Simulation summary

GGA-PBEsol run on Sr3ZnPtO6 in R-3c, Mg-on-Zn substitution (Mg_Zn), site fraction 1/4 finished: substitution energy = -2.7 eV
TM run on Ga4Al4As7Sb in Cm, Si substituting for Al (site 4 of 4), 1 in 8 (remark: doubtful: it includes the strain energy of another functional's geometry) finished: substitution energy = 1.6 eV